Simulation summary

a mean-field microkinetic model on rev-vdW-DF2 (worse than guessing on published processes) predicts that thermally driven ALD of molybdenum on Mo(110) with [MoCp(η3-C3H5)(CO)2] in the first half-cycle and H$_{2}$O$_{2}$ in the second (doses: 10 Pa for 2 s then 100 Pa for 10 s, with 5 s purges) (remark: this model missed its lab check; the precursor already loosens a ligand as it lands; the model has no sink for the precursor's carbon, so any that stays limits growth; saturation is unsure, as dense layers rebuild the surface; self-limited growth, with solid MoO2 favoured) has a net Mo deposition per ALD cycle at 200 °C of 1.5 atoms/nm² and a net Mo deposition per ALD cycle at 300 °C of 1.4 atoms/nm².